Calculations on AlCa2Ni4Si3 [P-4m2, no. 115] with MVS yield a N(E) within ~0.4 eV of EF of 0.622 states/eV per atom.

With mBJ, we obtain for AlGaMgS2Se2 [P1, no. 1] a harmonic mean of the directional hole effective masses of 1.853 mₑ.

Calculations on Ti3GeC [Cmcm] with DFT-LDA yield a N(E) within ~0.2 eV of EF of 0.637 states/eV per atom.

Calculations on V_Cd^{×} (site 3 of 4) in Cd4Te7Zn3 [Imm2, no. 44] (pure-element reservoirs, 28-atom supercell) with r2SCAN+D4 (remark: doubtful: it includes the strain energy of another functional's geometry) yield a formation energy E_f of 2.89 eV.

With PET-MAD-S 1.6 (machine-learned potential), we obtain for Cu3Ga3Rh(0001) surface [P6_3/m, no. 176] (10.3 Å slab) a surface formation energy of 1.18 J/m^2.

With HISS, we obtain for InNiO3(11-20) surface [R3c, no. 161] (5.2 Å slab) (remark: doubtful: it includes the strain energy of another functional's geometry) a surface formation energy of 0.95 J/m^2.

Calculations on Ti3IrO [I4/mcm] with DFT-LDA yield a N(E) within ~0.4 eV of EF of 0.842 states/eV per atom.

With MS-B86bl, we obtain for Cd_Mg in Ag4CaMg [F-43m, no. 216] (1 of 4 replaced) a substitutional energy of 0.13 eV.

With MACE-MPA-0 (machine-learned potential), we obtain for In_W (12-fold site) in β-wolfram (1 of 32 replaced) a substitutional energy of 1.31 eV.

Calculations on Na substituting for Al in wurtzite AlN [P63mc] (1 in 24) with PET-OMat-S+D3(BJ) (machine-learned potential) yield a substitutional energy of 7.05 eV.

With r2SCAN meta-GGA, we obtain for Hg substituting for Al (3-fold site) in Ga2Al2N3P [R3m] (1 in 8) a N(E) within ~0.4 eV of EF of 0.046 states/eV per atom.

With BEEF-vdW, we obtain for S_Se (3-fold site) in Sb3Se4 [R-3m, no. 166] (1 of 16 replaced) a substitutional energy of 0.03 eV.

With DFT (PBEsol), we obtain for a (101) film of BaRu2As2 (about 8 Å thick (on the ordered crystal's own axes), with P for the outermost As) a workfunction of 4.06 eV.

Calculations on a (10-10) slab of Pd2Te3 (about 11 Å thick, with selenium in place of the outermost tellurium) with optPBE-vdW yield a workfunction of 5.31 eV.

With DFT (PBEsol), we obtain for BLaNi4 [P-31m, no. 162] a N(E) within ~0.4 eV of EF of 0.564 states/eV per atom.

Calculations on Pt substituting for Pd in Cs2PdS2 [Cmc21] (16.7% Pt) with DD-PBE0 yield a calculated widest gap in the density of states around EF of 2.417 eV and a calculated energy separation between the highest filled and lowest empty states of 2.417 eV.

Calculations on Ag2ClF2(001) surface [Fddd, no. 70] (9.5 Å slab) with r2SCAN+D3(BJ)-ATM yield a surface formation energy of 0.36 J/m^2.

Calculations on Cd4MgS3Te2 [I-4m2, no. 119] with r2SCAN+D3(BJ)-ATM yield a formation energy from the elements of -0.80 eV atom⁻¹.

With HSE06 hybrid DFT, we obtain for B substituting for C (next to 2 Ta and 4 Ti) in Ti2TaNbC4 [Pmmm] (1 in 16) a N(E) within ~0.4 eV of EF of 0.214 states/eV per atom.

With r2SCAN meta-GGA, we obtain for B4PdPt5 [C2, no. 5] an isotropic aggregate VS of 2.231 km s⁻¹ and an elastic-constant Debye temperature TD of 324.2 K.

With r2SCAN meta-GGA, we obtain for Zn_Cu in CuSbSn [F-43m, no. 216] (1 of 8 replaced) (remark: doubtful) a substitutional energy of 0.39 eV.

Calculations on a neutral As vacancy in Fr3As [P63/mmc] (24-atom cell, As-rich) with r2SCAN meta-GGA yield a formation energy E_f of 2.09 eV.

Calculations on Ir2ZnZr [Fm-3m, no. 225] with r2SCAN+SOC yield a cell volume per atom of 15.7 Å³/atom.

With HSE06 hybrid DFT, we obtain for the (100) surface of Tl2MnSnTe4 [I-42m] (12.6 Å film) (remark: not the ground state) a magnetization M of 0.62 μB/atom.